Simulation summary

amorphous In-Zn oxide (In:Zn = 2:1), metal with a share of the trapped electrons at interstitial H (charge -1; with two electrons trapped on metals) / DFT (r2SCAN) (remark: such values missed their lab check; a learned potential made the glass; most sites may ionize in a larger cell; some sites aren't minima in HSE06; some sites include a lasting rearrangement of the glass; most sites are probably less stable than at charge +1) / size of the quadrupole coupling C_Q of ⁶⁷Zn (mean over 6 sites where that is Zn) 21.4 MHz / size of the quadrupole coupling C_Q of ⁶⁷Zn (lowest of 6 sites where that is Zn) 13.8 MHz / size of the quadrupole coupling C_Q of ⁶⁷Zn (highest of 6 sites where that is Zn) 30.4 MHz / scatter (1σ) of the size of the quadrupole coupling C_Q of ⁶⁷Zn (over 6 sites where that is Zn) 6.8 MHz